Computed values

Formula & Symmetry & System & Theory & Remark & Result \\
\hline
β-Si$_3$N$_4$ & P6$_3$/m, No. 176 & $\mathrm{Au_{Si}}$ center, charge -2, spin 1/2, about C1 symmetry, nucleus: Au with 4 N at 2.04 to 2.16 Å, part of the defect and with the most spin & PBEsol on HSE06 geometries & - & ∫(ρ↑ − ρ↓) dV over the atom's Voronoi cell 0.423 electrons \\
S substituting for Sc at the coincidence interface of Al$_3$Sc(111) with Ta-terminated WC-type TaN(0001) & - & one solute per 0.87 nm² of interface, lattice-matched at 1:4 surface cells with a 0° twist, mismatch strain of -1.6% and -1.6% taken up by TaN & r²SCAN & this method missed its lab check; an idealized interface, with no sites tried inside the TaN; the host has moments that may be an artifact; the conductor would break within itself first & ΔW$_{sep}$ per solute atom (Rice-Wang), solute on the Al$_3$Sc fracture surface, negative for embrittlement -0.68 eV; solute effect on work of separation, ΔW$_{sep}$ per unit area, solute on the Al$_3$Sc cleavage surface -0.13 J/m² \\
gaseous CH3C(CH2)NH2 & - & - & PBE0-D3(BJ) & - & shortest carbon-hydrogen distance 1.080 Å; longest C-H bond length 1.09 Å; minimum C–C bond length 1.330 Å; longest carbon-carbon bond length 1.49 Å; C-N bond length 1.39 Å; N-H bond length 1.01 Å \\
rearranged form of amorphous SiO2 with F & - & one impact of a neutral 15 eV Ar atom, incident along the normal, aimed at a point 0.1 Å from the middle of the widest gap between the top atoms, on a line that passes 1.84 Å from F 0.5 Å below the top and 1.56 Å from O 1.2 Å below the top, slab at 0 K, depths below the host's highest atom, negative above it & r2SCAN molecular dynamics & the total energy wasn't well conserved; one trajectory, not a mean; a learned potential made the glass & PE gain (t = 522.5 fs) 2.37 eV; PE gain (t = 564.5 fs) 2.36 eV; PE gain (t = 606.5 fs) 1.87 eV \\
near-interface C dangling bond with three Si neighbours in SiO$_2$ on the polar 4H-SiC surfaces & - & 0.8 Å into the 4H-SiC from interface 2, the C face, (000-1), of 4H-SiC against SiO2, total charge +1, reaction: C-H + H in a bond of the channel → bare C + H2 & HISS & one path at one site in one model; an end point may not be fully relaxed; the same calculation in HSE06 missed its lab check & energy of the final state relative to the neutral dangling bond alone, H2 in the gas and a hole at the valence edge of 4H-SiC 0.07 eV \\
Hf$_{0.5}$Zr$_{0.5}$O$_2$ with the monoclinic P21/c structure, Y acceptors on 6.25% of the cation sublattice, O-site vacancies (1.56%) providing charge compensation & - & ε$_{xx}$ = ε$_{yy}$ = -3% referred to the polar phase's (001) plane, this phase's own lowest-energy orientation, one SQS realization, Hf$_{15}$Zr$_{15}$Y$_2$O$_{63}$ & HSE06 on r2SCAN+rVV10 geometries & not checked against measurements & calculated band gap (counting any defect levels) 5.23 eV \\
interstitial hydrogen in amorphous indium gallium zinc oxide (In:Ga:Zn = 5:1:6) & - & -1 charge state, OH with O bonded to Zn×2 (1.99/2.05 Å), d(H···O) = 2.54 Å to the next O & r²SCAN & a learned potential made the glass; this method's wavenumbers just missed their lab check & calculated harmonic O-H stretch frequency 3574 cm^-1; R_O-H 0.969 Å; net Bader charge of H 0.49 e \\
gas-phase dissociation InH2(OSiMe3)⁻ → InH2 + OSiMe3⁻ & - & - & ωB97M-V//ωB97X-D3(BJ) & not checked against measurements & fragmentation energy at 0 K 2.10 eV \\
orthorhombic Pt$_2$Al intermetallic & Pnma, No. 62 & r2SCAN-relaxed structure, b < a < c & HSE & - & ρλ along the a axis at constant λ 26.2 ×10⁻¹⁶ Ω m²; ρλ along the b axis at constant λ 14.6 ×10⁻¹⁶ Ω m²; ρ₀λ product along c (constant mean free path approximation) 12.7 ×10⁻¹⁶ Ω m²; resistivity-mean free path product ρλ in the constant-λ approximation (from the orientationally averaged conductivity) 16.2 ×10⁻¹⁶ Ω m² \\
InGaZnO$_4$ with an amorphous structure & - & O atom (bonded to 1 In, 1 Ga and 1 Zn at 1.85 to 2.13 Å), melt-quench model no. 1, without defects & HSE06 on r2SCAN geometries & such values missed their lab check; a learned potential made the glass & oxygen-17 quadrupolar coupling C_Q 5.73 MHz \\
clean Mo(110) & - & full inhibitor layer of phenol (bound by phenol → C6H5O* + ½ H2), supercell area 1.54 nm², surface density 2.6 molecules per nm² & r2SCAN+rVV10 & this method missed its lab check on layers' densities and losses & average reaction energy per molecule -3.37 eV; reaction energy for returning the most weakly bound molecule to the layer -2.99 eV \\
wurtzite AlN & - & $\mathrm{C_{Al}}$ center, charge state +1, free-carrier scattering neglected, defect concentration 1 × 10²⁰ cm⁻³, directionally averaged & HSE06 (partly with r2SCAN force constants) + T-matrix and Boltzmann transport & the same calculation in r2SCAN missed its lab check on dopants that give free carriers; the defect's scattering is probably a little low & loss of lattice thermal conductivity (LTC) at 300 K 29 %; defect-induced thermal resistivity at 300 K 1.2 m K/kW \\
gaseous TaCl5(AsH3) & - & name: (arsine)pentachlorotantalum & ωB97M-V without VV10//ωB97X-D3(BJ) & not checked against measurements & electronic contribution to the mean static polarizability 22.5 Å^3 \\
tetragonal molybdenum silicide MoSi$_2$ & I4/mmm, No. 139 & $\mathrm{Mg_{Si}}$ center & GGA-PBEsol & not checked against measurements & ΔE$_f$ relative to the most stable Mg site (Mo-rich limit set by E$_f$ = 0 for a native defect) 0.00 eV; ΔE$_f$ relative to the most stable Mg site (Si-rich limit set by E$_f$ = 0 for a native defect) 2.91 eV; formation energy above that of the most favorable Mg site, for chemical potentials at the middle of their allowed range 0.00 eV \\
reactant complex (RC) for the ligand-exchange reaction MoCl$_4$ + Zn(C$_2$H$_5$)$_2$ → Mo(C$_2$H$_5$)Cl$_3$ + Zn(C$_2$H$_5$)Cl in the gas phase & - & on the triplet surface & ωB97X-D3(BJ) & - & sum of atomic spin populations over the first reactant 1.93 \\
intermediate of the gas-phase ligand exchange Ti(N(CH3)2)3Cp + BH3 → TiH(N(CH3)2)2Cp + BH2N(CH3)2 & - & 2S+1 = 1, both reactant-side and product-side bonds present & ωB97X-D3(BJ) & - & d(Ti–N) for the bond broken by the reaction 2.13 Å; MBO of the Ti–N bond that breaks in the reaction 0.53; d(B–H) for the bond broken by the reaction 1.27 Å; MBO of the B–H bond that breaks in the reaction 0.67; titanium–hydrogen distance for the bond that the reaction forms 1.95 Å; Mayer bond index of the Ti-H bond that the reaction creates 0.33 \\